Simulation summary

Compound & Space group & Case & Method & Result \\
\hline
cubic titanium carbide & - & - & PBEsol & average DOS within approximately ±0.2 eV of the Fermi level 0.150 states/eV per atom; average electron speed at the Fermi level 5.640 10⁵ m/s \\
MnP-type palladium monosilicide & Pnma, orthorhombic & (010) surface plane, 3.5 Å thick & rev-vdW-DF2 & average DOS within approximately ±0.2 eV of the Fermi level 0.501 states/eV per atom \\